Simulation summary

compound & case & method & remark & result \\
\hline
gaseous triethoxoantimony (Sb(OEt)3) & Sb atom (bonded to 3 O), isolated molecule & HSE06 ΔSCF on r2SCAN+rVV10 geometries & its lab check passed, but lacked some of these elements & core-level Sb 3d5/2 binding-energy shift (relative to Sb bonded to 3 H in gaseous SbH3) 0.49 eV \\
gaseous antimony triiodide (SbI3) & Sb atom (bonded to 3 I), isolated molecule & HSE06 ΔSCF on r2SCAN+rVV10 geometries & its lab check passed, but lacked some of these elements & core-level Sb 3d5/2 binding-energy shift (relative to Sb bonded to 3 H in gaseous SbH3) 1.15 eV \\
gaseous tris(trimethylsilyl)antimony (Sb(SiMe3)3) & Sb atom (bonded to 3 Si), free molecule & r2SCAN ΔSCF on r2SCAN+rVV10 geometries & its lab check passed, but lacked some of these elements & core-level Sb 3d5/2 binding-energy shift (relative to Sb bonded to 3 H in gaseous SbH3) -2.58 eV; initial-state part of the Sb 3d5/2 shift (relative to Sb bonded to 3 H in gaseous SbH3) -1.26 eV; final-state (screening) part of the Sb 3d5/2 shift (relative to Sb bonded to 3 H in gaseous SbH3) -1.32 eV \\
bare GaSb(110) & surface Sb atom (bonded to 3 Ga; level with the surface's top heavy atom; one of 6 alike) & r2SCAN ΔSCF on r2SCAN+rVV10 geometries & the substrate's Sb line converged slowly; less sure, as electrons probably drifted into a level that the hole pulls down & core-level Sb 3d5/2 binding-energy shift (relative to the substrate's own line) -0.29 eV; final-state (screening) part of the Sb 3d5/2 shift (relative to the substrate's own line) 0.09 eV \\